formula; system; theory; remark; result
bare W(110); "reaction C4H9S* + H2O → BuSH + OH* at a full inhibitor layer of butanethiol (bound by BuSH → C4H9S* + ½ H2; 6.1 per nm²), 1.48 nm² cell, gas at 10 Pa"; transition-state theory on optB88-vdW//r²SCAN+rVV10; "r2SCAN+rVV10 missed its lab check on layers' densities and losses; includes a rearrangement of the surface"; "Arrhenius parameter E_a for the rate constant from the adsorbed state at 250 °C 0.30 eV; log10 k_fwd (k_fwd in s⁻¹, adsorbed reactant) at 250 °C 9.5"
amorphous Al2O3 with 7.2 OH per nm², carrying the product of O-H* + CoCp(CO)2 → O-Co(CO)2* + CpH; reaction Co(CO)2* + H2 → CoH(CO)2* + H* (with that H on an atom that held the fragment), 1.11 nm² cell, gas at 10 Pa; transition-state theory on ωB97M-V//r²SCAN+rVV10; "not checked against measurements; one patch of a glass that a learned potential made; the product can fall back, so it assumes a further step that takes 1 s; the slab has a lower form; with estimated vibrations"; "log₁₀ of the net reaction rate per surface site (s⁻¹) at 150 °C, side reactions ignored -17.4; log₁₀ of the net reaction rate per surface site (s⁻¹) at 250 °C, side reactions ignored -16.3; log₁₀ of the net reaction rate per surface site (s⁻¹) at 350 °C, side reactions ignored -15.6; log₁₀ of the net reaction rate per surface site (s⁻¹) at 450 °C, side reactions ignored -15.1"
a-SiO2 (4.1 OH/nm²); "reaction O-H* + Si(NCO)4 → O-Si(NCO)3* + HNCO at a full inhibitor layer of (dimethylamino)trimethylsilane (bound by SiMe3(NMe2) + H* → SiC3H9* + C2H7N; 2.8 per nm²), supercell area 1.45 nm², p_gas = 10 Pa"; transition-state theory on optB88-vdW//r²SCAN+rVV10; "not checked against measurements; one patch of a glass that a learned potential made; the slab has a lower form; with estimated vibrations"; log10 k_fwd (k_fwd in s⁻¹, adsorbed reactant) at 250 °C -14.5
bare TiN(100) slab; "reaction [C6H6N]* + Ru(cymene)(chd) → [C6H6N]Ru(cymene)* + chd (Ru(cymene)(chd) = (1,3-cyclohexadiene)(p-cymene)ruthenium) at a full inhibitor layer of aniline (bound by aniline → C6H6N* + ½ H2; 4.5 per nm²), less one molecule per cell,, cell footprint 1.78 nm²"; r²SCAN+rVV10; "a spectator ligand has slipped on or left its metal; an unconfirmed saddle"; "Ru–N distance between the reacting atoms in the transition state 2.33 angstrom; shortest reacting Ru–C bond distance in the transition-state structure, of 4 2.16 angstrom; longest reacting Ru–C bond distance in the transition-state structure, of 4 3.10 angstrom"
a-HfO2 (6.7 OH/nm²); reaction OH* + Hhfac → hfac* + H2O (Hhfac = hexafluoroacetylacetone (enol)), supercell area 1.19 nm², p_gas = 10 Pa; transition-state theory on optB88-vdW//r²SCAN+rVV10; "r2SCAN+rVV10 missed its lab check on sticking probabilities; one patch of a glass that a learned potential made; other bonds change too"; "log₁₀ of the net reaction rate per surface site (s⁻¹) at 250 °C, side reactions ignored 4.2; log₁₀ of the net reaction rate per surface site (s⁻¹) at 350 °C, side reactions ignored 4.1; log₁₀ of the net reaction rate per surface site (s⁻¹) at 450 °C, side reactions ignored 4.0"
bare copper(100); "reaction [C6H5N]H* + Hf(NMe2)4 → [C6H5N]Hf(NMe2)3* + HNMe2 (Hf(NMe2)4 = tetrakis(dimethylamido)hafnium) at a full inhibitor layer of aniline (bound by aniline → C6H6N* + ½ H2; 3.9 per nm²), less one molecule per cell,, supercell area 1.01 nm², p_gas = 10 Pa"; transition-state theory on optB88-vdW//r²SCAN+rVV10; "not checked against measurements; with estimated vibrations"; "log₁₀ of the net reaction rate per surface site (s⁻¹) at 150 °C, side reactions ignored -6.0; log₁₀ of the net reaction rate per surface site (s⁻¹) at 250 °C, side reactions ignored -5.8; log₁₀ of the net reaction rate per surface site (s⁻¹) at 350 °C, side reactions ignored -5.7"
NH2/H-terminated Si(100)-(2×1) (one of each per dimer, all NH2 on the same side of the dimer row); "reaction N-H* + MoO2Cl2 → N-MoOCl2(OH)* at a full inhibitor layer of butanethiol (bound by BuSH + NH2* → C4H9S* + NH3; 3.4 per nm²), less one molecule per cell,, supercell area 1.18 nm², p_gas = 10 Pa"; transition-state theory on optB88-vdW//r²SCAN+rVV10; "not checked against measurements; with estimated vibrations"; log10 k_fwd (k_fwd in s⁻¹, adsorbed reactant) at 400 °C -3.4
a-InGaZnO4 (6.9 OH/nm²); reaction O-H* + Ru(dmbd)(CO)3 → O-Ru(CO)3(dmbd·H)* (Ru(dmbd)(CO)3 = tricarbonyl(2,3-dimethylbutadiene)ruthenium), cell footprint 1.16 nm²; r²SCAN+rVV10; "this method missed its lab check on barriers; a lower path may exist; one patch of a glass that a learned potential made; the slab has a lower form"; "surface reaction barrier starting from the adsorbed state 1.73 eV; apparent activation energy relative to the separated reactants 0.80 eV"
bare Ru(0001); "reaction RuO4 → RuO3* + O* at a full inhibitor layer of 1-hexyne (bound by BuCCH → C6H9* + ½ H2; 6.3 per nm²), less one molecule per cell,, 1.57 nm² cell"; rev-vdW-DF2//r²SCAN+rVV10; "not checked against measurements; the inhibitors move aside, over an unknown barrier"; energy change of reaction from isolated reactants to adsorbed products -1.87 eV
wurtzite-structure (B4) CoO(0001) with 5.7 bridging OH per nm², standing in for the native oxide of cobalt; reaction Mo(NtBu)2(NMe2)2 → Mo(NtBu)2(NMe2)* + NMe2* (Mo(NtBu)2(NMe2)2 = bis(tert-butylimido)bis(dimethylamido)molybdenum), supercell area 1.40 nm², p_gas = 10 Pa; transition-state theory on rev-vdW-DF2//r²SCAN+rVV10; "this method missed its lab check on sticking probabilities; a lower path may exist; this method nearly closes the oxide's gap; with estimated vibrations"; log10 k_fwd (k_fwd in s⁻¹, adsorbed reactant) at 250 °C 6.0
H-terminated Ge(100)-(2×1), one H per surface dimer atom; reaction MoO2Cl2 → MoO2Cl* + Cl*, supercell area 1.28 nm², p_gas = 10 Pa; transition-state theory on optB88-vdW//r²SCAN+rVV10; "r2SCAN+rVV10 missed its lab check on sticking probabilities; a lower path may exist; the product can fall back, so it assumes a further step that takes 1 s; with estimated vibrations"; "log₁₀ of the net reaction rate per surface site (s⁻¹) at 150 °C, side reactions ignored -13.7; log₁₀ of the net reaction rate per surface site (s⁻¹) at 250 °C, side reactions ignored -13.5; log₁₀ of the net reaction rate per surface site (s⁻¹) at 350 °C, side reactions ignored -13.5; log₁₀ of the net reaction rate per surface site (s⁻¹) at 450 °C, side reactions ignored -13.4"
bare TiC(100) slab; "bis(ethylcyclopentadienyl)ruthenium adsorbed on a full inhibitor layer of butanethiol (bound by BuSH → C4H9S* + H*; 2.5 per nm²), less one molecule per cell,, cell footprint 1.21 nm²"; transition-state theory on optB88-vdW//r²SCAN+rVV10; "not checked against measurements; with estimated vibrations"; "activation energy for molecular desorption from the Arrhenius equation at 250 °C 1.29 eV; log10 of the rate coefficient for molecular desorption in s⁻¹ at 150 °C 2.9; log10 of the rate coefficient for molecular desorption in s⁻¹ at 250 °C 5.8; log10 of the rate coefficient for molecular desorption in s⁻¹ at 350 °C 7.8"
model native oxide of Mo: a-MoO3, 4.1 OH nm⁻²; "reaction O-H* + Ru(tmm)(CO)3 → O-Ru(CO)3(tmm·H)* (Ru(tmm)(CO)3 = tricarbonyl(trimethylenemethane)ruthenium) at a full inhibitor layer of butanethiol (bound by BuSH + OH* → C4H9S* + H2O; 4.1 per nm²), less one molecule per cell,, supercell area 1.46 nm², p_gas = 10 Pa"; transition-state theory on HSE06-D3(BJ)//r²SCAN+rVV10; "not checked against measurements; from a constrained structure, not a true saddle; one patch of a glass that a learned potential made; the product can fall back, so it assumes a further step that takes 1 s; with estimated vibrations"; "log₁₀ of the net reaction rate per surface site (s⁻¹) at 150 °C, side reactions ignored -16.8; log₁₀ of the net reaction rate per surface site (s⁻¹) at 250 °C, side reactions ignored -13.7; log₁₀ of the net reaction rate per surface site (s⁻¹) at 350 °C, side reactions ignored -12.8"
(2×1) oxygen-covered Mo(110) surface (½ ML in threefold sites); "MoO2Cl2 adsorbed on a full inhibitor layer of butanethiol (bound by BuSH → C4H9S* + ½ H2; 5.0 per nm²), less one molecule per cell,, supercell area 1.82 nm², p_gas = 10 Pa"; transition-state theory on rev-vdW-DF2//r²SCAN+rVV10; "not checked against measurements; the reference layer relaxed to a lower form; with estimated vibrations"; log10 of the fractional coverage of physisorbed or chemisorbed intact molecules in equilibrium with the gas at 400 °C, not counting reactions -9.2
uncovered cubic TaN(100) in a distorted form; "reaction HfCl4 → HfCl3* + Cl* at a full inhibitor layer of aniline (bound by aniline → C6H6N* + ½ H2; 3.9 per nm²), less one molecule per cell,, cell footprint 1.54 nm²"; r²SCAN+rVV10; "not checked against measurements; its electronic state is in doubt; the ideal slab's distortion is peculiar to this cell"; "apparent activation energy relative to the separated reactants -2.13 eV; surface reaction barrier starting from the adsorbed state 0.91 eV; energy change of reaction from isolated reactants to adsorbed products -3.01 eV"
bare cobalt(0001); "reaction Ru(tmm)(CO)3 → Ru(tmm)(CO)2* + CO* (Ru(tmm)(CO)3 = tricarbonyl(trimethylenemethane)ruthenium) at a full inhibitor layer of 3-hexyne (bound by hexyne → C6H9* + ½ H2; 3.4 per nm²), supercell area 1.47 nm², p_gas = 10 Pa"; transition-state theory on optB88-vdW//r²SCAN+rVV10; "not checked against measurements; from a constrained structure, not a true saddle; the top is only an upper limit; the top may be a constrained point on the way into the layer; with estimated vibrations"; log10 k_fwd (k_fwd in s⁻¹, adsorbed reactant) at 250 °C -9.5